Calculated properties

PET-OMAD-S (machine-learned potential) gives Al2Te3 (Imm2) a volume of 31.0 Å3/atom.